Computed values

DFT (PBEsol) gives Bi<sub>5</sub>Ir<sub>2</sub>O<sub>12</sub> in C2/m, No. 12 a lattice parameter along the a axis of 12.64 Å, a length of lattice vector b of 6.157 Å, a lattice constant c of 7.324 Å, a calculated density of 9.859 g/cm3, an avg. NN distance r<sub>NN</sub> of 2.166 Å and a lattice angle β of the conventional cell of 106.7 degrees.

r2SCAN+D3(BJ) predicts that ZrSnS3Se in Cm has a lattice parameter along the a axis of 24.74 Å, a length of lattice vector b of 3.686 Å, a lattice constant c of 6.479 Å, a calculated density of 4.457 g/cm3, an avg. NN distance r<sub>NN</sub> of 2.573 Å and a lattice angle β of the conventional cell of 103.7 degrees.